Computed values

NiMoH₆ [R3̄m, #166]
functional: SOGGA
volume: 5.5 Å³ per atom

Hg3SeTe2 [Cm], Imm2 order
functional: PET-MAD-S 1.6+D3(BJ) (machine-learned potential)
volume: 32.9 Å³ per atom